{"compound": "(101) face of alpha-cristobalite SiO₂ carrying 4.9 hydroxyls per square nanometre as single silanols", "system": "V atom (in Cl2HOV; bonded to O and 2 Cl, and to 2 O of the surface) of the adsorbed product of the step O-VCl3* + H2O + H2O → O-VCl2(OH)* + HCl + H2O (earlier: VCl4 binds at O-H and loses Cl as HCl), coverage 0.61 per nm²", "method": "HSE06 ΔSCF on r2SCAN+rVV10 geometries", "remark": "not checked against measurements; the product may have lower forms; less sure, as electrons probably drifted into a level that the hole pulls down; about the mean of a spin-split line; less sure for a transition metal in a compound", "V 2p3/2 BE relative to that of V coordinated to O and 3 Cl in VOCl₃ vapor [eV]": -1.69}